{"formula": "VSr3O5", "sg": "No. 130", "xc": "r2SCAN+U", "remark": "the magnetic order is undecided", "maximum on-site magnetic moment [μB]": 0.72, "saturation magnetic polarisation Js [T]": 0.08, "energy change from FM to the most stable non-FM ordering [meV per magnetic atom]": 0.0}
{"formula": "ZnNi7Mn4", "sg": "No. 123", "xc": "r²SCAN", "B0 [GPa]": 166}
{"formula": "rock-salt ZnO", "sg": "Fm-3m", "xc": "AFQMC on cohesion (with the RPA's size correction)", "auxiliary-field QMC cohesive energy E_coh [eV/atom]": 3.74, "ratio of the correlation contribution to the total cohesive energy [%]": 44, "experiment": "ZnO (P63mc): cohesive energy = 728.18 kJ/mol, or 3.7735 eV per atom (enthalpy of atomisation at 298.15 K)"}
{"formula": "SnGaTi", "sg": "No. 3", "xc": "r²SCAN", "net magnetic moment μ [Bohr magnetons per atom]": 0.04}
{"formula": "MnTi8B18", "sg": "No. 166", "xc": "r²SCAN", "E_form [eV/atom]": -1.01}
{"formula": "PbNaCs4NS3", "sg": "No. 1", "xc": "r²SCAN", "volume per atom [Å³/atom]": 35.8}
{"formula": "AlFeOs2", "sg": "No. 164", "xc": "r²SCAN", "volume per atom [Å³/atom]": 13.6}
{"formula": "B2S3", "sg": "No. 9", "case": "start: HSE06", "xc": "G₀W₀@HSE06", "lowest direct HSE06+G0W0 bandgap [eV]": 5.24, "smallest vertical gap relative to the band gap Eg, both from HSE06-based G₀W₀ [eV]": 0.00}